DFT results

Q: What does r²SCAN on HSE06 geometries give for Se on As's site next to a vacancy of Ga in zinc-blende GaAs in F-43m (charge 0, spin 1, about Cs symmetry, nucleus: As with 4 Ga at 2.45 to 2.47 Å, 4.08 Å from the atom with the most spin, mean of 2 alike) (remark: the ground state is unsure; the isotropic part lacks core polarization; in a test radical the isotropic part was over 25% off the all-electron value)?
A: The isotropic ⁷⁵As hyperfine coupling a is 11.1 MHz and the axial ⁷⁵As hyperfine coupling b (A∥ = a + 2b) is 9.34 MHz.